First-principles data

1. LiCu2Si (Fm-3m), (210) surface: DFT (r2SCAN) work function Φ 3.94 eV